- Langmuir–Hinshelwood reaction of Ta(NH2)I3* with H* yielding Ta(NH2)I2* and HI* on N-terminated epsilon-TaN(10-11): harmonic transition-state theory on RPBE//rev-vdW-DF2 (remark: the path's real top is probably higher; only an estimate, as no saddle converged) log10 of the forward rate constant in s⁻¹ at 200 °C, per site at unit coverages -7.3, log10 of the forward rate constant in s⁻¹ at 300 °C, per site at unit coverages -3.8, log10 of the forward rate constant in s⁻¹ at 400 °C, per site at unit coverages -1.3, log10 k_b (s⁻¹ per site, unit coverages) at 300 °C 9.8
- Tl-doped InSb (F-43m, 4.5×10²⁰ cm⁻³, 3.12% of In sites substituted), periodic array of neutral dopants, at the undoped r2SCAN+rVV10 lattice, site symmetry -43m: r2SCAN (remark: not checked against measurements) average bond length around Tl 2.862 Å, displacement Δr of Tl relative to the host lattice site 0.00 Å, avg. NN bond length of the replaced host atom (undoped) 2.824 Å
- CH2CHCH adspecies on the Al termination of Ni2Al3(10-11): r²SCAN+rVV10//rev-vdW-DF2 (remark: the same calculation in rev-vdW-DF2 missed its lab check) formation energy (reference species: CH4(g), H2(g)) 2.48 eV
- cubic calcium difluoride, substitutional gold on the calcium site (AuCa): DD-RSH-CAM closest gold–fluorine distance, charge state 0 2.16 Å, magnitude of the Au displacement from its lattice site for defect charge 0 0.00 Å, closest gold–fluorine distance, charge state -1 2.55 Å, magnitude of the Au displacement from its lattice site for defect charge -1 0.00 Å, closest gold–fluorine distance, charge state -3 2.84 Å, magnitude of the Au displacement from its lattice site for defect charge -3 1.10 Å
- 4H-carborundum, scandium–vacancy defect pair (ScSi–VC), 4H polytype, charge 0, spin 1/2, on the hexagonal site of C and the quasi-cubic site of Si, about Cs symmetry, nucleus: Si with 3 C at 1.86 to 1.88 Å, with the most spin: DD-PBE0 on HSE06 geometries (remark: the isotropic part lacks core polarization) isotropic hyperfine constant a(²⁹Si) -203 MHz, anisotropic HF interaction constant b for ²⁹Si (defined by A∥ = a + 2b) -40.6 MHz
- orthorhombic hafnium(IV) oxide [Pca21], polar orthorhombic structure, axes b < c < a, in shear on (001) along [010], other stresses relaxed: PBEsol τ_true at shear strain γ = 1.4% 1.31 GPa, τ_true at shear strain γ = 3.5% 3.25 GPa, τ_true at shear strain γ = 7% 6.32 GPa, τ_true at shear strain γ = 8.8% 7.72 GPa, τ_true at shear strain γ = 10.5% 8.81 GPa, τ_true at shear strain γ = 10.9% 8.97 GPa
- hydrolysis of the Ge–O bond of Ge(OH)F2-OSiH3 (a cluster model of SiGe oxide) in aqueous solution, 3 further explicit waters, in pure water, associative path: ωB97M-V/C-PCM//B3LYP-D4 (remark: this method missed its lab check) Gibbs free energy of association of the separated reactants into the reactant complex at 25 °C 20.7 kJ/mol, ΔG for forming the first intermediate, an adduct, from the separate reactants at 25 °C -8.2 kJ/mol, Gibbs energy at 25 °C of the second transition state, where the germanium–oxygen bond forms, referenced to infinitely separated reactants 7.2 kJ/mol, relative free energy at 25 °C of the adduct formed as the second intermediate, with the sum of the isolated reactants set to zero -4.3 kJ/mol, Int3 adduct free energy vs. free reactants (25 °C) 21.3 kJ/mol, G(INT4, adduct) − G(separated reactants) at 25 °C 8.8 kJ/mol
- (0001) surface of β-Si3N4 bearing 6.0 NH2 and 6.0 NH per square nanometer, band of the scissor of NH2 bonded to Si (3 modes per cell) at the reacting site before the step N-H* + SiPh(OMe)3 → N-SiPh(OMe)2* + MeOH, 1.5 nm² cell: PBEsol (remark: such values missed their lab check in r2SCAN+rVV10) intensity-weighted average harmonic wavenumber 1442 cm⁻¹
- amorphous phase of Al3O3N, reaction Al-N + H2 → Al-H + H-N of one molecule with one Al-N bond, at one 1.93 Å bond picked for a low product, with the attacked Al bonded to 2 O and 2 N, and the leaving N to 4 Al at angles of 100°, 107° and 107° to the bond: r²SCAN on r²SCAN+rVV10 geometries (remark: the same calculation in r2SCAN+rVV10 missed its lab check on reaction energies; a learned potential made the glass; other bonds change too; the search is unsure in glasses with a metal) reaction energy ΔE referenced to the isolated molecule and the bare glass, negative if favorable 0.11 eV
- a-Ga-Zn-O (cation ratio Ga:Zn = 5:1), Zn atom (bonded to 5 O; to 4 O without the defect; 2.58 Å from the defect) at an O vacancy holding two H (charge +2; as one H on metal and a hydroxyl; the missing O was bonded to 3 Ga; nearest metals Ga at 1.8 Å, Ga at 1.8 Å, Ga at 2.5 Å, Ga at 3.3 Å and Ga at 3.4 Å): HSE06 on r²SCAN geometries (remark: such values missed their lab check; a learned potential made the glass) C_Q (e²qQ/h) of ⁶⁷Zn -29.1 MHz
- Rh_W defect 4.6 Å below the W(100) surface: rev-vdW-DF2 (remark: this method missed its lab check on pure metals) ΔE_sub (Rh from Rh(s), W to W(s)) 0.68 eV
- wurtzite GaN [P63mc], B on Ga's site next to interstitial Be, charge +2, Cs symmetry, local vibrational mode: the 5th highest of 13: r2SCAN (remark: may lie within the host's longitudinal optical band) fractional contribution to the kinetic energy of the mode from one nitrogen atom located 1.55 Å from the defect boron 0.29, fractional contribution to the kinetic energy of the mode from one nitrogen atom located 1.56 Å from the defect boron 0.29, KE(defect Be)/KE(mode) 0.13, KE(defect B)/KE(mode) 0.06, fractional contribution to the kinetic energy of the mode from one nitrogen atom located 1.46 Å from the defect boron 0.05, fractional contribution to the kinetic energy of the mode from one nitrogen atom located 1.64 Å from the defect beryllium 0.03
- gas-phase proton-transfer reaction Ta(CH3)3Cl2 + CH3CH2OH → Ta(CH3CH2O)(CH3)2Cl2 + CH4: transition-state theory with Eckart tunneling on PBE0-D3(BJ)//ωB97X-D3(BJ) (remark: the same calculation in ωB97M-V missed its lab check on rates) decadic logarithm of the reaction rate constant in cm³ per molecule per second at 100 °C in the high-pressure limit -19.4, decadic logarithm of the reaction rate constant in cm³ per molecule per second at 200 °C in the high-pressure limit -18.6, decadic logarithm of the reaction rate constant in cm³ per molecule per second at 300 °C in the high-pressure limit -18.1, decadic logarithm of the reaction rate constant in cm³ per molecule per second at 400 °C in the high-pressure limit -17.6
- gaseous GaCl2(NHtBu), name: (tert-butylamido)dichlorogallium: binary-encounter-Bethe (BEB) theory on G0W0 levels//ωB97X-D3(BJ) (remark: not checked against measurements) Maxwellian electron-impact ionization rate coefficient at T_e = 2 eV 4.2e-16 m³/s, Maxwellian electron-impact ionization rate coefficient at T_e = 3 eV 3.9e-15 m³/s, Maxwellian electron-impact ionization rate coefficient at T_e = 5 eV 2.8e-14 m³/s, Maxwellian electron-impact ionization rate coefficient at T_e = 10 eV 1.6e-13 m³/s
- reaction H2O + Si(OH)3(Si(SiH3)3) → Si(OH)4 + SiH(SiH3)3 in aqueous solution, undissociated molecules at 1 mol/L in pure water, no explicit solvent: r²SCAN-D4/SMD//B3LYP-D4 (remark: checked against only a few measurements) ΔG at 25 °C -108.2 kJ/mol
- clean NiSi(010) (Pnma setting, b the shortest axis), surface Si atom (bonded to 4 Ni and Si, and to N of the adsorbate; 0.1 Å above the adsorbate-free surface's top heavy atom; one of 3 alike) beside reacted Sn(NMe2)4 (split into C6H18N3Sn (on Ni and Si) and C2H6N (on Si)), coverage 0.44 per nm²: r²SCAN on r²SCAN+rVV10 geometries (remark: the thin slab distorts; the surface is metastable, as it has a lower form; other products may be lower) Bader effective charge of silicon in the ground state 0.81 e, q_Bader(Si) with the core hole (hole charge included) 0.06 e, range of initial-state Si 2p3/2 core-level shifts among like atoms (max − min) 0.08 eV
- dimerized Ge(100)-(2×1) slab with one Ge–SH and one Ge–H bond per dimer (all Ge–SH on the same side of the row), band of the Ge-S stretch of SH bonded to Ge (2 modes per cell) at the reacting site before the step S-H* + SiMe3(NMe2) → S-SiMe3* + HNMe2, 1.3 nm² cell: r²SCAN+rVV10 (remark: not checked against measurements) absolute IR intensity A per cell (E-field perpendicular to the surface) 11 km/mol
- pre-reaction complex of the gas-phase ligand exchange TaF5 + In(CH3)3 → Ta(CH3)F4 + In(CH3)2F, singlet: ωB97X-D3(BJ) entropy difference ΔS vs. free reactants (298 K, 1 bar) -162.2 J/(mol K), Hirshfeld group charge Q of the atoms originating from the first reactant 0.06 e
- V adatom on bare MgO(100): transition-state theory on rev-vdW-DF2 with r²SCAN+rVV10's prefactor (remark: the same calculation in r2SCAN+rVV10 missed its lab check on barriers; assumes that the spin changes freely along the path; functionals disagree on its spin) k_hop per path along the easiest direction (T = 25 °C) 28000 s⁻¹, k_hop per path along the easiest direction (T = 100 °C) 1e+06 s⁻¹, k_hop per path along the easiest direction (T = 250 °C) 6e+07 s⁻¹, k_hop per path along the easiest direction (T = 400 °C) 5.8e+08 s⁻¹
- V_O with added H near the a-La2O3/a-SiO2 interface, 1.6 Å into the amorphous SiO2 from interface 1: r2SCAN (remark: one site in one model; not checked against measurements) H binding energy at fixed charge state q = 0 (free-atom reference, positive = bound) 1.33 eV, energy gain on capture of a free H atom (positive if bound), Fermi level at the a-La2O3 conduction band minimum 2.87 eV
- amorphous mixed oxide of indium, gallium and zinc in the atomic proportions 1:4:1, In atom (neighbours O at 2.09, 2.15, 2.16 and 2.25 Å; H at 1.83 Å; nearest metal Ga at 3.21 Å; 1.83 Å from the defect) at interstitial H (charge -1; as H on metal; nearest metals In at 1.8 Å, In at 3.0 Å, Ga at 3.1 Å, Ga at 3.2 Å and Ga at 3.2 Å): r2SCAN (remark: not checked against measurements; a learned potential made the glass; usually not the lowest form at this charge; includes a lasting rearrangement of the glass; without the cell's charged background, about 0.2 eV higher per unit of positive charge; with the core hole its sign may differ) initial-state chemical shift of the In 1s binding energy from its mean in the defect-free film -0.10 eV, defect-induced initial-state shift in the In 1s binding energy of the same atom -0.31 eV
- N-terminated rock-salt TaN(111) / CsCl-type NiAl(110) junction, listed from the bottom up, matched at 11:8 surface cells, strained by up to 1.8%, each crystal's close-packed rows turned from the last one's by 8°: LAK + Landauer transport (remark: the same calculation in r2SCAN missed its lab check on sharp joins of pure metals; an idealized interface; a form of nearly equal energy has another resistance; a layer is distorted or partly rebuilt) specific resistance 7.82 fΩ m², area-normalized Landauer conductance 0.1161 ×10¹⁵ S/m²
- reaction Ru(C2H5)Cp(CO)2* → Ru(C2H5)Cp(CO)* + CO* on Ru(0001) precovered with 5.0 O per nm², 1.59 nm² cell: harmonic transition-state theory on RPBE//rev-vdW-DF2 (remark: may be too fast, as any rise to the separated fragments isn't counted) decadic logarithm of the reactive sticking coefficient at 300 °C in the absence of blocking by the layer -9.7
- Si(111)–SiO2 interface, O atom (bonded to 2 Si at 1.62 to 1.67 Å with an angle of 137°; 3.2 Å from the defect's centre; 0.8 Å into the amorphous SiO2 from the interface) at interstitial H (charge -1; 2.4 Å into the amorphous SiO2 from the interface) in a stack: PBEsol ΔSCF on HSE06 geometries (remark: atoms' shifts narrowly missed their lab check; one small model of the interface; a bond of the stack has broken) O 1s chemical shift relative to the same atom in the absence of the defect -0.30 eV, O 1s initial-state shift referenced to the same atom without the defect -0.30 eV, final-state contribution to the O 1s core-level shift relative to the same atom without the defect 0.00 eV
- amorphous InGaZnO4 (cooled at 270 K/ps), O atom (bonded to 2 In and 1 Ga; 2.49 Å from the defect) at an O vacancy (charge +2; the missing O was bonded to 1 In and 2 Ga; nearest metals Ga at 2.0 Å, In at 2.1 Å, In at 2.8 Å, Ga at 3.0 Å and Ga at 3.1 Å): LAK on r²SCAN geometries (remark: such values missed their lab check; a learned potential made the glass) nuclear quadrupole coupling constant C_Q of ¹⁷O 5.31 MHz
- Si dangling bond (backed by two Si and one Ge) with N in place of the Si near the interface of HfO2/SiO2 on Si0.5Ge0.5(001) strained to Si, 0.6 Å into the Si0.5Ge0.5 from interface 1, the upper (001) face of Si0.5Ge0.5 against SiO2: HISS (remark: one site in one model; one charge is only metastable; the same calculation in HSE06 missed its lab check) thermodynamic charge transition level ε(-1/-2) referenced to the Si0.5Ge0.5 valence band maximum 1.08 eV
- pristine copper (100) substrate, surface Cu atom (bonded to 8 Cu, and to O of the adsorbate; 0.1 Å above the adsorbate-free surface's top heavy atom) beside intact adsorbed N2O, coverage 0.99 per nm²: RPBE ΔSCF on r²SCAN+rVV10 geometries (remark: at best metastable, as a reacted form is lower) BE(Cu 2p3/2) relative to the Fermi edge with single-line experimental calibration 932.32 eV, Cu 2p3/2 BE shift from the substrate signal -0.49 eV
- amorphous mixed oxide of indium, gallium and zinc in the atomic proportions 4:1:1, O atom (bonded to 2 In, 1 Ga and 1 Zn at 1.94 to 2.30 Å), defect-free, quenched sample 7: HSE06 on r²SCAN geometries (remark: such values missed their lab check; a learned potential made the glass) nuclear quadrupole coupling constant C_Q of ¹⁷O 3.15 MHz
- beta-gallium sesquioxide, zirconium–vacancy defect pair (ZrGa–VO), on the Ga site with 6 O neighbours at a mean 2.00 Å and the O site with 3 Ga neighbours at a mean 1.87 Å, net spin 1 μB at charge +2 and 0 μB at charge +1, in a metastable form at charge +2: r2SCAN (remark: one charge is never the lowest (negative U); the pair isn't bound at some charges; such values missed their lab check) ħω_eff, charge state q = +2, along the +2/+1 configuration coordinate 22 meV, relaxation energy in charge state +1, from the equilibrium geometry of charge state +2 1.34 eV, S_HR in charge state +1, from the geometry of charge state +2 40, ħω_eff, charge state q = +1, along the +2/+1 configuration coordinate 29 meV, full width at half maximum of the emission band at 0 K for electron capture at charge +2 0.52 eV
- aqueous-phase attack of the HF2⁻ ion that cleaves the Si–N bond of Si(OH)3-NHSiH3 (a cluster representing silicon nitride), 6 further explicit waters, etchant at 1 mol/L, associative path: LC-ωPBE-D3(BJ)/SMD//B3LYP-D4 (remark: this method missed its lab check; the change with temperature is unreliable; ωB97M-V's Si-N barriers are far below those from measured etch rates) log10 of the pseudo-first-order Eyring rate constant per bond in s⁻¹ at 80 °C and 1 mol/L etchant 3.1
- the gas-phase oxidative addition RhCp(CO) + H2S → RhHCp(SH)(CO): ωB97M-V//ωB97X-D3(BJ) Eckart-barrier tunneling enhancement factor at the highest saddle point at 100 °C 1, Eckart-barrier tunneling enhancement factor at the highest saddle point at 200 °C 1, Eckart-barrier tunneling enhancement factor at the highest saddle point at 300 °C 1, Eckart-barrier tunneling enhancement factor at the highest saddle point at 400 °C 1
- zinc-blende SiGe [F-43m], Y on Si's site, an ordered alloy, charge 0, spin 1/2, about Cs symmetry, nucleus: Si with 4 Ge at 2.37 to 2.42 Å, 2.37 Å from the atom with the most spin, mean of 2 alike: DD-PBE0 on HSE06 geometries (remark: sensitive to the k-mesh; the isotropic part lacks core polarization) isotropic hyperfine constant a(²⁹Si) -23.0 MHz, anisotropic HF interaction constant b for ²⁹Si (defined by A∥ = a + 2b) -2.26 MHz